Calculated properties

| Formula | System | Functional | Remark | net growth per cycle of tungsten at a deposition temperature of 300 °C [atoms/nm²] | net growth per cycle of tungsten at a deposition temperature of 400 °C [atoms/nm²] |
|---|---|---|---|---|---|
| thermal ALD of W on W(110) from WOF4, then Si2H6 | doses: 10 Pa for 2 s then 100 Pa for 10 s, with 5 s purges | a mean-field microkinetic model on r2SCAN+rVV10//rev-vdW-DF2 (worse than guessing on published processes) | this model missed its lab check; some by-products' volatility is assumed; saturation is unsure, as dense layers rebuild the surface; self-limited growth | 9.5 | 9.1 |